According to binary-encounter-Bethe (BEB) theory on G0W0 levels//ωB97X-D3(BJ), gaseous La(NHMe)3 (name: tris(methylamido)lanthanum) (remark: not checked against measurements) has a ⟨σ_ion v⟩ for Maxwellian electrons at kT_e = 2 eV of 1.6e-15 m³/s, a ⟨σ_ion v⟩ for Maxwellian electrons at kT_e = 3 eV of 9.1e-15 m³/s, a ⟨σ_ion v⟩ for Maxwellian electrons at kT_e = 5 eV of 4.5e-14 m³/s and a ⟨σ_ion v⟩ for Maxwellian electrons at kT_e = 10 eV of 2e-13 m³/s.
According to binary-encounter-Bethe (BEB) theory on G0W0 levels//ωB97X-D3(BJ), gaseous Y(OH) (name: hydroxoyttrium) (remark: not checked against measurements) has a ⟨σ_ion v⟩ for Maxwellian electrons at kT_e = 2 eV of 3.5e-15 m³/s, a ⟨σ_ion v⟩ for Maxwellian electrons at kT_e = 3 eV of 1.3e-14 m³/s, a ⟨σ_ion v⟩ for Maxwellian electrons at kT_e = 5 eV of 4e-14 m³/s and a ⟨σ_ion v⟩ for Maxwellian electrons at kT_e = 10 eV of 1.1e-13 m³/s.
At the binary-encounter-Bethe (BEB) theory on G0W0 levels//ωB97X-D3(BJ) level, gaseous MgClBr (name: bromochloromagnesium) (remark: not checked against measurements) shows a ⟨σ_ion v⟩ for Maxwellian electrons at kT_e = 2 eV of 3e-16 m³/s, a ⟨σ_ion v⟩ for Maxwellian electrons at kT_e = 3 eV of 2.7e-15 m³/s, a ⟨σ_ion v⟩ for Maxwellian electrons at kT_e = 5 eV of 1.7e-14 m³/s and a ⟨σ_ion v⟩ for Maxwellian electrons at kT_e = 10 eV of 8.5e-14 m³/s.
According to binary-encounter-Bethe (BEB) theory on G0W0 levels//ωB97X-D3(BJ), gaseous GeH2 (name: germylene) (remark: not checked against measurements) has a ⟨σ_ion v⟩ for Maxwellian electrons at kT_e = 2 eV of 3.1e-16 m³/s, a ⟨σ_ion v⟩ for Maxwellian electrons at kT_e = 3 eV of 2.2e-15 m³/s, a ⟨σ_ion v⟩ for Maxwellian electrons at kT_e = 5 eV of 1.2e-14 m³/s and a ⟨σ_ion v⟩ for Maxwellian electrons at kT_e = 10 eV of 4.8e-14 m³/s.
According to binary-encounter-Bethe (BEB) theory on G0W0 levels//ωB97X-D3(BJ), gaseous SnMe2(OH)2 (name: dihydroxodimethyltin) (remark: not checked against measurements) has a ⟨σ_ion v⟩ for Maxwellian electrons at kT_e = 2 eV of 2.3e-16 m³/s, a ⟨σ_ion v⟩ for Maxwellian electrons at kT_e = 3 eV of 2.2e-15 m³/s, a ⟨σ_ion v⟩ for Maxwellian electrons at kT_e = 5 eV of 1.6e-14 m³/s and a ⟨σ_ion v⟩ for Maxwellian electrons at kT_e = 10 eV of 9.2e-14 m³/s.
According to binary-encounter-Bethe (BEB) theory on G0W0 levels//ωB97X-D3(BJ), gaseous CuFCl (name: chlorofluorocopper) (remark: not checked against measurements) has a ⟨σ_ion v⟩ for Maxwellian electrons at kT_e = 2 eV of 8.2e-17 m³/s, a ⟨σ_ion v⟩ for Maxwellian electrons at kT_e = 3 eV of 9e-16 m³/s, a ⟨σ_ion v⟩ for Maxwellian electrons at kT_e = 5 eV of 7.1e-15 m³/s and a ⟨σ_ion v⟩ for Maxwellian electrons at kT_e = 10 eV of 4.3e-14 m³/s.
At the binary-encounter-Bethe (BEB) theory on G0W0 levels//ωB97X-D3(BJ) level, gaseous Sn(NMe2)4 (name: tetrakis(dimethylamido)tin (TDMASn)) (remark: not checked against measurements) shows a ⟨σ_ion v⟩ for Maxwellian electrons at kT_e = 2 eV of 1.5e-15 m³/s, a ⟨σ_ion v⟩ for Maxwellian electrons at kT_e = 3 eV of 1e-14 m³/s, a ⟨σ_ion v⟩ for Maxwellian electrons at kT_e = 5 eV of 5.7e-14 m³/s and a ⟨σ_ion v⟩ for Maxwellian electrons at kT_e = 10 eV of 2.8e-13 m³/s.
According to binary-encounter-Bethe (BEB) theory on G0W0 levels//ωB97X-D3(BJ), gaseous GaEt2Cl (name: chlorodiethylgallium) (remark: not checked against measurements) has a ⟨σ_ion v⟩ for Maxwellian electrons at kT_e = 2 eV of 4.1e-16 m³/s, a ⟨σ_ion v⟩ for Maxwellian electrons at kT_e = 3 eV of 3.6e-15 m³/s, a ⟨σ_ion v⟩ for Maxwellian electrons at kT_e = 5 eV of 2.5e-14 m³/s and a ⟨σ_ion v⟩ for Maxwellian electrons at kT_e = 10 eV of 1.3e-13 m³/s.